At the r²SCAN level, orthorhombic Sc4PSeS2 [Cmmm] shows a volume per atom of 18.8 Å3/atom.